Computed values

phonons alone in r²SCAN, at 300 K run on Mo2NbTaC2N2 (space group P3m1, no. 156) finished: mean free path of electrons at 300 K = 6.5 nm
HSE run on CaSnTe2 (space group P4/nmm) finished: theoretical least direct gap = 0.91 eV, theoretical band gap with spin-orbit coupling = 0.74 eV
r²SCAN+rVV10 run on CuNOF4 (space group Cc, no. 9) finished: formation energy = -1.2 eV per atom
r²SCAN run on Rh2Co3Fe3 (space group P4/mmm, no. 123) finished: largest atomic moment = 3.22 μB, magnetisation = 2.01 T, size of the spin polarisation at Fermi level = 57 %, lead of parallel spins over the best other order = 42 meV per magnetic atom
HSE run on AgAuInGaTe3Se (space group P1) finished: theoretical least direct gap = 0.94 eV
r²SCAN run on SrCsSbO3 (space group P213, no. 198) finished: density = 4.50 g/cm³, energy above competing phases = 71 meV/atom, cohesive energy = 4.32 eV/atom
r²SCAN+rVV10 run on MnBa2Te6 (space group Amm2, no. 38) finished: net magnetic moment = 0.0 μB per atom
HSE run on Ga2MgN2 (space group R-3m, no. 166) finished: complexity factor of the holes in HSE06 = 10.5, hole mass in HSE06, in the lightest direction = 0.18 mₑ, hole mass in HSE06, in the heaviest direction = 6.60 mₑ, least vertical distance from the holes' band to the next, near its edge, in HSE06 = 0.79 eV, assured complexity factor of the holes in HSE06 = 9.4, assured density-of-states mass of the holes in HSE06 = 2.09 mₑ
r²SCAN+rVV10 run on GeSb2Te (space group P63mc, no. 186) finished: volume = 30 Å³ per atom
r²SCAN run on Ti2YLaO5S2 (space group P4/nmm, no. 129) finished: density = 4.55 g/cm³, energy above competing phases = 9 meV/atom, cohesive energy = 6.60 eV/atom
r²SCAN run on HgZn2Sb3 (space group P21/c) finished: lattice thermal conductivity along a at 300 K by the Boltzmann equation in r2SCAN = 0.51 W/(m K), lattice thermal conductivity along b at 300 K by the Boltzmann equation in r2SCAN = 0.53 W/(m K), free path beyond which half of the heat is carried at 300 K by the Boltzmann equation in r2SCAN = 20.4 nm, mean lattice thermal conductivity with one isotope of each element at 300 K by the Boltzmann equation in r2SCAN = 0.53 W/(m K), share of the heat-carrying phonons' scattering that is by four-phonon collisions at 300 K by the Boltzmann equation in r2SCAN = 28.4 %, lattice thermal conductivity in its best direction at 300 K by the Boltzmann equation in r2SCAN = 0.57 W/(m K)
HSE run on TeSeO4 (space group C2, no. 5) (remark: without LO-TO splitting) finished: highest zone-center phonon frequency = 838 cm⁻¹